Simulation summary

LAK run on orthorhombic TaNb3W2Mo6 in Immm, No. 71 finished: computed band gap = 0.00 eV